Computed values

Formula, Symmetry, System, Method, Work function [eV]
ZrVAg(101) surface, P4/nmm, 11.8 Å thick film, r2SCAN+SOC, 3.92
Ca₂PtAs₂(110) surface, C2/m, 7.9 Å thick film, PBEsol, 4.09
YPd2Si, P63/mmc, "(10-10) surface, 11.0 Å film", SCAN+rVV10, 3.51
NbPtCu, -, "(11-20)-oriented film, film thickness ~9 Å", HSE06, 4.67
Pt₃AgGa₂(110) surface, P4/mmm, 4.0 Å thick film, r2SCAN, 4.72
NpSi(001) surface, Cmcm, 17.0 Å thick film, HISS, 3.97
Sc₂Pt₅Zn(100) surface, Pbam, 8.3 Å thick film, HSE06, 3.96
ScZrInGa, P4mm, "(110) surface, 8.7 Å film", PBEsol, 3.78